HSE06 gives P_Ge⁰ in CaRh₂GeP [I4mm] (25-atom host supercell, chemical potentials taken from the elemental phases) (remark: doubtful: it includes the strain energy of another functional's geometry) an E_form of -0.14 eV.

r²SCAN+D3(BJ)-ATM predicts that V_Sc⁰ (12-fold site) in Mg₃Sc₄Rh [P4/mmm] (32-atom host supercell, chemical potentials taken from the elemental phases) has an E_form of 1.73 eV.

r2SCAN gives a neutral Nb vacancy in Nb6NiAu [Pm-3] (32-atom cell, from the pure elements) an E_form of 2.16 eV.

PBEsol predicts that a neutral Ir vacancy (site 1 of 5) in Hf3TiIr12 [P4/mmm] (32-atom cell, from the pure elements) (remark: doubtful) has an E_form of 3.08 eV.

PBEsol predicts that V_O⁰ (site 2 of 3) in Co₃Se₄O₁₀Cl₂ [C2/m] (38-atom host supercell, chemical potentials taken from the elemental phases) has an E_form of 2.43 eV.

LAK predicts that Ga_As⁰ in Ga₂NAs [R3m] (28-atom host supercell, chemical potentials taken from the elemental phases) (remark: doubtful: it includes the strain energy of another functional's geometry) has an E_form of 1.36 eV.

MACE-MPA-0 (machine-learned potential) predicts that V_Se⁰ (site 3 of 3) in Zn₇SSe₆ [Imm2] (28-atom host supercell, chemical potentials taken from the elemental phases) has an E_form of 3.56 eV.

r2SCAN predicts that V_Ir⁰ in IrRh₂Ni₅ [I4/mmm] (32-atom host supercell, chemical potentials taken from the elemental phases) has an E_form of 1.37 eV.

HSE06 predicts that V_Rh⁰ in Y₂Rh₃Cu [R3̄m] (24-atom host supercell, chemical potentials taken from the elemental phases) (remark: doubtful: it includes the strain energy of another functional's geometry) has an E_form of 2.26 eV.

PBEsol gives a neutral Mo vacancy in MoFe4 [I4/m] (25-atom cell, Mo-rich) (remark: doubtful) an E_form of 2.75 eV.

LDA gives a neutral H interstitial in Ti2Pt2Pd [P4/mbm] (30-atom cell, from the pure elements) (remark: doubtful: it includes the strain energy of another functional's geometry) an E_form of -0.39 eV.

r2SCAN gives Heᵢ⁰ in Sr₂Pt₄Si₃ [C2] (36-atom host supercell, chemical potentials taken from the elemental phases) (remark: doubtful: the cell, or its vacuum, may be too small for this result) an E_form of 1.22 eV.

PBEsol gives V_Cd⁰ (site 2 of 2) in Cd₂Zn₄SeTe₅ [P3m1] (36-atom host supercell, chemical potentials taken from the elemental phases) an E_form of 1.73 eV.

HSE06 gives Na_Hg⁰ in NaHgSe [C2/m] (24-atom host supercell, chemical potentials taken from the elemental phases) an E_form of 0.07 eV.

rev-vdW-DF2 predicts that V_Se⁰ (4-fold site) in Ag₄Sn₃Se₈ [R3̄m] (30-atom host supercell, chemical potentials taken from the elemental phases) (remark: doubtful: it includes the strain energy of another functional's geometry) has an E_form of 1.90 eV.

SOGGA11 gives V_Ca⁰ (next to 10 Al and 3 Pd) in Ca₂PdCuAl₄ [Amm2] (32-atom host supercell, chemical potentials taken from the elemental phases) (remark: doubtful: it includes the strain energy of another functional's geometry) an E_form of 2.01 eV.

rev-vdW-DF2 predicts that a neutral Ti-on-Ta antisite in Ti5TaIr2 [P-4m2] (32-atom cell, from the pure elements) (remark: doubtful: it includes the strain energy of another functional's geometry) has an E_form of -0.08 eV.

LDA gives a neutral Sn-on-Te antisite in Ag2ZnSnS2Te2 [Fmm2] (32-atom cell, from the pure elements) (remark: doubtful: it includes the strain energy of another functional's geometry) an E_form of 0.38 eV.

HSE06 predicts that Sn_Ti⁰ in SnTiF₆ [C2/c] (48-atom host supercell, chemical potentials taken from the elemental phases) (remark: doubtful: it includes the strain energy of another functional's geometry) has an E_form of 5.09 eV.

SevenNet-0 (machine-learned potential) gives Fᵢ⁰ in Rb₂NaRuF₆ [Fm3̄m] (30-atom host supercell, chemical potentials taken from the elemental phases) an E_form of -1.99 eV.

PET-OMAD-S (machine-learned potential) predicts that Hᵢ⁰ in Al₄NAs₃ [C2] (48-atom host supercell, chemical potentials taken from the elemental phases) has an E_form of -0.44 eV.

PBEsol gives V_Ti⁰ in TiNbWN₃ [P6̄] (36-atom host supercell, chemical potentials taken from the elemental phases) an E_form of 4.97 eV.

r2SCAN predicts that V_Sc⁰ in ScHf₄In₅ [P4/mmm] (40-atom host supercell, chemical potentials taken from the elemental phases) has an E_form of 1.09 eV.

PBEsol predicts that B_N⁰ in magnesium boron nitride [P6₃/m] (28-atom host supercell, chemical potentials taken from the elemental phases) has an E_form of 5.74 eV.